{"compound": "gas-phase dissociative electron attachment e⁻ + HfCl3(NHtBu) → HfCl3⁻ + NHtBu", "method": "PBE0-D3(BJ)//ωB97X-D3(BJ)", "remark": "not checked against measurements", "thermochemical threshold energy at 0 K [eV]": 3.24}
{"compound": "C6H6⁺ + W(C6H6) + 2e⁻ fragmentation channel of gas-phase W(C6H6)2 under electron impact", "method": "ωB97M-V//ωB97X-D3(BJ)", "remark": "not checked against measurements; a ground state's spin is unsure", "thermochemical threshold energy at 0 K [eV]": 13.18}
{"compound": "the gas-phase dissociative electron attachment e⁻ + Ga(NMe2)3 → Ga(NMe2)2⁻ + NMe2", "method": "B2GP-PLYP-D3(BJ)//ωB97X-D3(BJ)", "remark": "not checked against measurements", "thermochemical threshold energy at 0 K [eV]": 1.64}
{"compound": "the gas-phase dissociative electron attachment e⁻ + Ga(O2CH)2 → Ga(O2CH) + O2CH⁻", "method": "PBE0-D3(BJ)//ωB97X-D3(BJ)", "remark": "not checked against measurements", "thermochemical threshold energy at 0 K [eV]": -1.07}